DFT results

compound & symmetry & system & method & remark & result \\
\hline
Hf2Zr2VN5 & C2/m & - & HISS & - & density of states within about 0.2 eV of the Fermi level 0.285 states/eV per atom; spin polarisation near the Fermi level 23.55 %; largest spin moment on one atom 2.183 μB \\
Nb7Mo & I4/mmm & (100) surface, 11.5 Å film & r²SCAN+D3(BJ)-ATM & - & density of states within about 0.2 eV of the Fermi level 1.071 states/eV per atom \\
Cd1 Cu2 Nd2 & Cmmm & - & LDA & - & density of states within about 0.2 eV of the Fermi level 6.040 states/eV per atom; spin polarisation near the Fermi level 90.08 %; largest spin moment on one atom 3.353 μB \\
Sc3 Se1 Si1 & - & thin (100)-oriented layer, slab thickness of about 15 Å, indexed in the ordered cell, Sc atoms nearest the surface replaced with Ga & PBEsol & - & density of states within about 0.2 eV of the Fermi level 0.777 states/eV per atom \\
(110)-oriented Ge2 Mo1 Pt2 Si1 surface & Pmc2$_1$ & t$_{film}$ = 9.9 Å & PBEsol & - & density of states within about 0.2 eV of the Fermi level 0.435 states/eV per atom \\
(010)-oriented Cr1 Nb5 surface & Cmmm & t$_{film}$ = 13.4 Å & r²SCAN+rVV10 & - & density of states within about 0.2 eV of the Fermi level 1.143 states/eV per atom \\
Cu4 Ni2 Y1 & - & thin (101)-oriented layer, slab thickness of about 8 Å, indexed in the ordered cell, Cu atoms nearest the surface replaced with Pd & PBEsol & doubtful & density of states within about 0.2 eV of the Fermi level 0.874 states/eV per atom \\
(11$\bar{2}$0)-oriented In1 Se2 V1 surface & P$\bar{6}$m2 & t$_{film}$ = 9.8 Å & LDA & - & density of states within about 0.2 eV of the Fermi level 0.507 states/eV per atom \\